Computed values

When a sheet of Ca2PbBr6 in C2/m (2 layers) is calculated with HISS+SOC, the EA is 3.85 eV. We ran DFT-r2SCAN on the (11-20) RbSnInCl6 surface in P312 (7.0 Å film) and found that its EA is 3.15 eV. When the (100) surface of CaPtH4 in Immm (11.6 Å film) is calculated with TM, the EA is 3.71 eV. We ran r2SCAN+D3(BJ)-ATM on an atomically thin sheet of PtTeCl2 and found that its EA is 5.37 eV. We ran DFT-PBEsol on the (010) surface of HgZnSe2 in Cm (4.1 Å film) and found that its EA is 3.92 eV. We ran DFT-HSE06 on the (100) surface of AlSb in P42/mnm (11.2 Å film) and found that its EA is 4.62 eV. Measurements on AlSb (zincblende, F-43m) find an electron affinity of 3.65 eV. When the (010) Ga2Si2O7 surface in P21/c (9.4 Å film) is calculated with DFT (LDA), the EA is 5.47 eV. We ran DFT-r2SCAN on the (010) MgPb2SnSe4 surface in C2/m (8.3 Å film) and found that its EA is 3.28 eV. We ran DFT-HSE06 on the (11-20) SrMg2P2 surface in P-3m1 (10.7 Å film) and found that its EA is 2.60 eV. We ran DFT-r2SCAN on the (10-11) SrCa8Bi6 surface in R-3 (14.8 Å film) and found that its EA is 2.63 eV. When the (11-20) Mg2Cd3S4Se surface in R3m (8.2 Å film) is calculated with HSE12s, the EA is 3.64 eV. We ran DFT-r2SCAN on the (10-10) Cs2ScCoBr6 surface in P-3m1 (13.1 Å film) and found that its EA is 2.35 eV. We ran DFT-r2SCAN on the (100) Y2Ge3N4O3 surface in P-421m (11.7 Å film) and found that its EA is 2.97 eV. When the (100) Ag2GeSTe2 surface in Cmc21 (13.0 Å film) is calculated with DFT-PBEsol, the EA is 4.50 eV. When the (111) Sc2CrH6 surface in Fm-3m (15.0 Å film) is calculated with r2SCAN+rVV10, the EA is 2.30 eV. We ran DFT-HSE06 on the (100) surface of BaMgBi2 in P4/nmm (4.7 Å film) and found that its EA is 2.67 eV. When the (100) surface of Cu2GeSSe2 in Cmc21 (5.8 Å film) is calculated with vdW-DF2, the EA is 4.58 eV. We ran HSE12s on a neutral Bi-site vacancy in a sheet of BiSeBr (bismuth selenobromide) (36-atom cell) (remark: doubtful) and found that its EA is 6.32 eV. When the (10-10) FrSnAs surface in P63mc (7.3 Å film) is calculated with BEEF-vdW, the EA is 2.76 eV. When a (010)-oriented film of LiFePb2O6 (about 8 Å thick (on the ordered crystal's own axes)) is calculated with DFT-HSE06 (remark: not the ground state; doubtful), the EA is 5.28 eV. We ran HSEsol on the (11-20) RbK5As2 surface in P3m1 (14.4 Å film) and found that its EA is 2.05 eV. When the (010) surface of Y2CoMnO6 in P21/c (11.1 Å film) is calculated with r2SCAN+rVV10, the EA is 4.53 eV. When the (10-10) surface of BaPdO3 in P63mc (14.7 Å film) is calculated with DFT-r2SCAN, the EA is 2.24 eV. We ran DFT-PBEsol on the (100) surface of BeCdSe2 in Pna21 (16.8 Å film) and found that its EA is 3.92 eV. We ran DFT-HSE06 on the (11-20) CsMnInCl6 surface in P312 (6.5 Å film) and found that its EA is 3.51 eV. We ran DFT-r2SCAN on the (11-20) Pb2CdSTe2 surface in P-3m1 (13.0 Å film) (remark: doubtful: the cells may differ in a second way, such as a distortion that only some of them made, so their differences needn't come from the stated change) and found that its EA is 3.86 eV. We ran DFT-r2SCAN on the (010) CsPdBr3 surface in C2/m (5.4 Å film) and found that its EA is 4.66 eV. When the (001) CoAsTe surface in P213 (8.9 Å film) is calculated with DFT-HSE06, the EA is 4.39 eV. When the (100) Ta2AlO6 surface in P42/mnm (9.3 Å film) is calculated with TASK, the EA is 3.34 eV. We ran DFT-r2SCAN on the (010) surface of MgHg4STe4 in Imm2 (9.1 Å film) and found that its EA is 4.07 eV. We ran DFT-PBEsol on the (11-20) SrAuP surface in P63/mmc (8.6 Å film) and found that its EA is 3.16 eV. We ran DFT (LDA) on a neutral H vacancy in a sheet of H3OBr (35-atom cell) (remark: doubtful) and found that its EA is 6.82 eV.